First-principles data

When the cobalt-containing Σ = 3 (111)[1-10] symmetrical tilt (coherent twin) boundary in face-centred cubic Rh (substitutional solute on the Rh site, 5.33 atoms nm⁻²) is calculated with r2SCAN, the shortest Co-Rh distance is 2.64 Å, the Bader charge of the Co solute is 0.46 e, the expansion normal to the boundary, relative to the clean one is -0.07 Å and the magnetic moment of the Co solute is 2.17 μB.